With r2SCAN+U, we obtain for triclinic MnO4P (space group P-1, triclinic) a modulus of elasticity in shear of 41.0 GPa, an elastic modulus of 100 GPa, a Poisson coefficient of 0.22, a crystallographic density D_x of 3.37 g/cm^3, a K of 45.6 GPa and an A_U of 4.4. In the lab, MnO4P (purpurite, Pnma) shows a density of 3.4 g/cm³.
Calculations on monoclinic B2MnO4 (space group C2/c, monoclinic) with r2SCAN+U yield a modulus of elasticity in shear of 59.7 GPa, an elastic modulus of 159 GPa, a Poisson coefficient of 0.33, a crystallographic density D_x of 3.95 g/cm^3, a K of 144 GPa and an A_U of 5.4.